First-principles data

formula & space group & method & elongation of the Wulff shape & flatness of the crystal's equilibrium form & Wulff area fraction of the main facet family [%] & Wulff-averaged surface energy [J/m2] & 5 nm particle formation energy [eV/atom] & ECS sphericity \\
\hline
MnRhBi3 & Cmmm & DFT-r2SCAN & 1.25 & 4.75 & 71 & 0.26 & -0.079 & 0.61 \\
Sc3ZnO & Pm-3m & r2SCAN+rVV10 & 1 & 1 & 45 & 1.69 & -1.329 & 0.96 \\